Computed values

Q: What does r2SCAN+rVV10 give for CePtAu (C2/m)?
A: The ρ_calc is 13.65 g/cm³, the ΔE vs. competing phases is 24 meV per atom, the E_coh per atom is 5.67 eV per atom and the electronic DOS g(EF) is 1.09 per eV per atom.

Task: estimate the r2SCAN+rVV10 result for CdInBr3 (Pnma, orthorhombic).
Answer: formation energy -0.93 eV per atom

Task: estimate the r²SCAN result for Na4CoO4 (Cmcm, orthorhombic).
Answer: average volume per atom 13.7 A^3/atom

Task: estimate the r²SCAN result for Fe6Rh2N (P4mm).
Answer: maximum local moment m_max 3.16 μ_B, μ_0M_s 0.00 T, spin polarization ratio at the Fermi energy (absolute value) 0.0 % and E(lowest non-FM order) − E(FM) -20 meV per magnetic atom

Task: estimate the HSE result for Li10Cu2BN5 (R-3m, rhombohedral).
Answer: average volume per atom 9.9 A^3/atom

Q: What does r²SCAN give for La2TiS5 (Pba2, orthorhombic)?
A: The ρ_calc is 4.56 g/cm³, the ΔE vs. competing phases is 20 meV per atom and the E_coh per atom is 5.53 eV per atom.

Task: estimate the r2SCAN+rVV10 result for Tl2PbTe2 (P-3m1).
Answer: ρ_calc 8.12 g/cm³ and E_coh per atom 2.93 eV per atom

Q: What does r2SCAN+rVV10 give for Ba2CrCl6 (P-1)?
A: The magnetization M is 0.00 μB/atom.

Task: estimate the GGA-PBE result for BaB2O3F2 (P321, trigonal).
Answer: average volume per atom 11.3 A^3/atom

Task: estimate the HSE result for Cs2GeSi (C2).
Answer: calculated minimum direct band gap 1.96 eV

Q: What does r²SCAN give for CsTaTe2 (P21/m)?
A: The electronic DOS at the Fermi energy normalised by its emptier-side mean is 1.05 and the emptier-side mean DOS ⟨N(E)⟩ is 0.27 per eV per atom.

Task: estimate the GGA-PBE result for CsFeSe2 (Immm).
Answer: formation energy -0.79 eV per atom

Q: What does r²SCAN give for KSrFe2O6 (Fm-3m, cubic)?
A: The formation energy is -1.81 eV per atom.

Q: What does r²SCAN give for NaCrH4 (C2/c)?
A: The average volume per atom is 9.6 A^3/atom.

Q: What does r²SCAN give for NaMn2AsSe (P4mm, tetragonal)?
A: The ρ_calc is 3.91 g/cm³ and the E_coh per atom is 3.38 eV per atom.

In experiments on Al2O3 (R-3c), the formation enthalpy is -1675.7 kJ/mol (corundum, single crystal, 298.15 K, combustion calorimetry).
Q: What does HSE give for α-Al2O3 (R-3c, rhombohedral)?
A: The formation energy is -3.15 eV per atom.

Q: What does r²SCAN give for CuHf4N3 (R-3m, rhombohedral)?
A: The formation energy is -1.42 eV per atom.

Q: What does r²SCAN give for KFe(CN)3 (R-3m, rhombohedral)?
A: The formation energy is -0.16 eV per atom.

Q: What does r2SCAN+U give for MnTeO4 (I41md, tetragonal)?
A: The formation energy is -1.47 eV per atom.

Task: estimate the r2SCAN+rVV10 result for Cs2AuSbBr6 (Fm-3m, cubic).
Answer: magnetization M 0.00 μB/atom

Task: estimate the r2SCAN+rVV10 result for NbSeBr2 (C2/m).
Answer: magnetization M 0.00 μB/atom

Q: What does r²SCAN give for La2CoNiI (P-6m2, hexagonal)?
A: The formation energy is -0.67 eV per atom.

Q: What does r2SCAN+rVV10 give for KOH·5H2O (P1, triclinic)?
A: The ρ_calc is 1.69 g/cm³, the ΔE vs. competing phases is 25 meV per atom and the E_coh per atom is 3.57 eV per atom.

Task: estimate the G0W0@r2SCAN result for K3AsS4 (I-43m, cubic).
Answer: smallest direct energy gap from single-shot GW with r²SCAN orbitals and eigenvalues 4.33 eV and offset of the smallest direct gap above the band gap in G0W0 starting from r2SCAN 0.00 eV